crystal; space group; system; theory; remark; result
amorphous In-Zn-O with In:Zn = 1:2; -; O atom (neighbours In at 2.09 Å (which has 5 O), In at 2.22 Å (6 O), In at 2.29 Å (6 O), In at 2.31 Å (6 O)), defect-free, quenched sample 6, 1 eV broadening, energy scale calibrated to ZnO's measured peak; r²SCAN with a full core hole; "such values missed their lab check; a learned potential made the glass"; "onset of the O K-edge absorption (where the cross-section reaches 0.25 Mb) 531.30 eV; centroid of the O K-edge absorption (over 528 to 548 eV) 538.09 eV; peak energy of the O K-edge absorption (1st of 2 peaks) 533.5 eV; peak energy of the O K-edge absorption (2nd of 2 peaks) 538.6 eV"
isolated Bi adatom on the clean, W-terminated WC(0001) surface; -; -; r²SCAN+rVV10; this method missed its lab check on barriers; hopping diffusion barrier in the easiest direction 0.425 eV
otherwise H-terminated Si(110); -; band of the Si-Cl stretch of Cl bonded to Si (one mode per cell) at the reacting site after the step GeCl4(g) → GeCl3* + Cl* (at two bonded surface atoms (bare Si and bare Si)), 1.3 nm² cell; rev-vdW-DF2; the product may have lower forms; mean length of the stretching bonds 2.098 Å
Ta2C; P-3m1; Zr migration by the vacancy mechanism, on Ta's site, paired with a vacancy of Ta, rich limits set by the pure elements or spontaneous vacancies, ignoring other compounds; RPBE on r²SCAN geometries; "the same calculation in r2SCAN missed its lab check; diffusion in real samples may be far faster"; "activation energy of diffusion with equilibrium vacancies (Ta-rich) 8.27 eV; activation energy of diffusion with equilibrium vacancies (C-rich) 7.28 eV"